First-principles data

PBEsol predicts that Ni1 Y1 Zn4 in P6̄m2, #187 has an average DOS within approximately ±0.4 eV of the Fermi level of 0.531 states/eV per atom.